Calculated properties

| Crystal | Space group | Case | Functional | Remark | Result | measured |
|---|---|---|---|---|---|---|
| SiO2 | P21/c | - | r2SCAN+D3(BJ) | - | computed widest gap near the Fermi level 6.442 eV; computed gap between filled and empty levels 6.442 eV | SiO2 (amorphous, fused silica): band gap 9.0 eV (298 K) |
| Y2SiSe | R-3m | (10-10) surface, 4.7 Å film | HSE06 | - | work function 3.47 eV | - |
| titanium cobalt palladium arsenide Ti3Co2Pd2As4 | Pm, #6 | Pt_Pd (10-fold site), 1 in every 6 substituted | PBEsol | - | density of states within about 0.4 eV of the Fermi level 0.671 states/eV per atom | - |
| (010)-oriented monoclinic wolframite-type copper tungstate surface | - | 16.6 Å thin film | r²SCAN | not the ground state; doubtful: two programs disagree under PBEsol | largest spin moment on one atom 0.710 μB | - |
| sodium silver chloride NaAg2Cl3 | I4/mmm, #139 | Se_Cl (next to 5 Ag and 1 Na), 1 in every 15 substituted | MS-PBEl | - | computed widest gap near the Fermi level 1.612 eV; computed gap between filled and empty levels 0.000 eV | - |
| CeNbO4 | I41/a | (001) surface, 11.2 Å film | r²SCAN | - | ionization potential 3.61 eV | - |
| nickel vanadium oxide NiVO4 | C2/c, #15 | (110)-oriented surface, 13.6 Å thin film | r2SCAN+rVV10 | doubtful: the run may have ended in a false, metastable or unconverged electronic or spin state | work function 7.88 eV | - |
| yttrium hexaboride (YB6) | Pm-3m, #221 | Re_Y, 1 in every 8 substituted | optB88-vdW | - | density of states within about 0.4 eV of the Fermi level 0.132 states/eV per atom | - |
| (010)-oriented intermetallic Ti5In surface | Amm2, #38 | 7.3 Å thin film | LDA | - | work function 3.45 eV | - |
| (110)-oriented CsCl-type LaAg surface | - | 15.9 Å thin film | MACE-MPA-0 (machine-learned potential) | - | surface energy 0.71 J/m² | - |
| magnesium cadmium mercury selenide MgCdHg2Se4 | P3m1, #156 | Li_i⁰, 32-site supercell, all Δμ = 0 relative to the elemental phases | r²SCAN | - | defect formation energy -0.75 eV | - |
| (001)-oriented Sr2SiF8 surface | C2/m, #12 | 8.7 Å thin film | HSE06 | - | ionization potential 7.79 eV | - |
| magnesium mercury zinc telluride MgHgZn3Te5 | Cm, #8 | - | TASK | - | computed widest gap near the Fermi level 1.412 eV; computed gap between filled and empty levels 1.412 eV | - |
| NbMo2SSe5 | Cm | sheet, 2 layers | vdW-DF2 | - | density of states within about 0.2 eV of the Fermi level 0.399 states/eV per atom | - |
| Ba2Sn2S5O | I4/mmm, #139 | - | AM05 | doubtful | density of states within about 0.4 eV of the Fermi level 0.427 states/eV per atom | - |
| InAl3As2Sb2 | R3m, #160 | - | MACE-MPA-0+D3(BJ) (machine-learned potential) | - | bulk modulus 62 GPa | - |
| scandium indium aluminum nitride Sc3In2Al3N8 | P3m1, #156 | V_N⁰ (next to 3 Al and 1 In), 48-atom host supercell | r²SCAN | - | net spin moment of the cell 0.999 μB; largest spin moment on one atom 0.049 μB | - |
| chromium manganese iridium silicide CrMnIrSi | F-43m, #216 | (110)-oriented surface, 4.1 Å thin film | HSEsol | - | computed band gap 0.00 eV | - |
| intermetallic Ni4Au2Ag3 | C2/m, #12 | - | HSE06 | - | net moment 0.44 μB per atom | - |
| intermetallic Pt7Cu | Fm-3m, #225 | - | SCAN+rVV10 | - | density of states within about 0.4 eV of the Fermi level 1.069 states/eV per atom | - |
| La8Bi2AsP3Te2 | C2/m, #12 | - | r2SCAN+SOC | - | computed band gap 0.00 eV | - |
| (100)-oriented intermetallic SrLa2Sn2 surface | P4/mbm, #127 | 13.5 Å thin film | HSE06 | doubtful: it includes the strain energy of another functional's geometry | surface energy 1.06 J/m² | - |
| Na2AgSbCl6 | R3, #146 | O_i⁰, 40-site supercell, all Δμ = 0 relative to the elemental phases | optB88-vdW | doubtful: it includes the strain energy of another functional's geometry | defect formation energy 0.49 eV | - |
| (010)-oriented intermetallic CoNiCu4 surface | Cm, #8 | 3.7 Å thin film | LDA | doubtful | spin polarisation near the Fermi level -53.87 % | - |
| NiSi2P3 | Imm2, #44 | - | WC | - | density of states within about 0.2 eV of the Fermi level 0.239 states/eV per atom | - |
| vanadyl molybdate (VMoO5) | P4/n, #85 | Ta_Mo, 1 in every 4 substituted | HSE06 | doubtful | substitution energy -1.52 eV | - |
| HgZn2SeTe2 | P3m1, #156 | Cu_i⁰, 36-atom host supercell | r²SCAN | - | largest shift of a host atom 0.607 Å | - |
| zirconium nickel indium selenide ZrNiInSe3 | Cmcm, #63 | Mn_Ni, 1 in every 6 substituted | PBEsol+DMFT | - | largest lasting moment of a d shell in the paramagnet 4.154 μB; largest instantaneous moment of a d shell 4.232 μB | - |
| intermetallic Ti2VFe | P4/mmm, #123 | Ta_V, 1 in every 8 substituted | OFR2 | doubtful: it includes the strain energy of another functional's geometry | substitution energy -0.01 eV | - |
| Mn2Co4Au2N | I4/mmm | - | optB88-vdW | doubtful: it includes the strain energy of another functional's geometry | energy of formation -0.03 eV per atom | - |
| HgBr2 | P-3m1 | sheet, 2 layers | HSE06+D3 | - | electron affinity 4.78 eV | - |
| tantalum molybdenum silicide TaMo2Si6 | C2/m, #12 | (100)-oriented surface, 11.8 Å thin film | vdW-DF3-opt1 | - | density of states within about 0.2 eV of the Fermi level 0.359 states/eV per atom | - |